DFT results

Q: What does PBE+D3(BJ) give for monoclinic SbTaS4 [Cm, No. 8] (at 1.5 GPa)?
A: The density of states within about 0.2 eV of the Fermi energy is 0.237 states/eV per atom.

Q: What does GGA-PBEsol give for monoclinic gold indium antimonide Au3InSb [P2/m, No. 10] (+3% uniaxial strain along [001], other dimensions held)?
A: The density of states within about 0.2 eV of the Fermi energy is 0.371 states/eV per atom and the tension-positive uniaxial stress is 3.168 GPa.

Task: estimate the r²SCAN result for rhombohedral Sb2B3N5 [R3m, No. 160] (at 10 GPa).
Answer: density of states within about 0.2 eV of the Fermi energy 0.241 states/eV per atom

Q: What does GGA-PBE give for PNbO4 [Cmmm] (remark: doubtful)?
A: The density of states within about 0.2 eV of the Fermi energy is 0.082 states/eV per atom.

Task: estimate the GGA-PBEsol result for rhombohedral NbSiC2 [R3m, No. 160].
Answer: density of states within about 0.2 eV of the Fermi energy 0.458 states/eV per atom and mean Fermi velocity ⟨vF⟩ 3.427 10⁵ m/s

Task: estimate the GGA-PBE result for tetragonal W-Ni compound WNi [P4/mmm, No. 123].
Answer: density of states within about 0.2 eV of the Fermi energy 0.958 states/eV per atom and mean Fermi velocity ⟨vF⟩ 3.828 10⁵ m/s

Q: What does SCAN give for rhombohedral manganese cobalt copper antimonide Mn2CoCuSb2 [R3m, No. 160]?
A: The density of states within about 0.2 eV of the Fermi energy is 0.325 states/eV per atom, the spin polarisation near the Fermi level is 69.32 % and the largest on-site spin moment is 4.032 Bohr magnetons.

Task: estimate the WC result for rutile IrO2 (-3% uniaxial strain along [110]).
Answer: density of states within about 0.2 eV of the Fermi energy 0.466 states/eV per atom